## orthorhombic Sr2ZnPAs in No. 36, (110)-oriented surface, film thickness 12.2 Å
DFT-HSE06 results
surface energy: 0.9 J/m2

## tetragonal CdHgZn6Se8 in No. 111, point defect Sb_Zn (site 1 of 3), 16.7% Sb doping
DFT-HSE06 results
remark: doubtful
net spin moment of the cell: 0.500 μB
largest spin moment on one atom: 0.167 μB

## tetragonal Zr2GaSb3 in No. 115, neutral point defect Va_Sb (9-fold site), 24-atom host supercell, chemical potentials taken from the elemental phases
DFT-r2SCAN results
defect formation energy: 2.7 eV

## triclinic PdSeI2 in No. 2
MACE-MPA-0+D3(BJ) (machine-learned potential) results
volume: 29 Å³/atom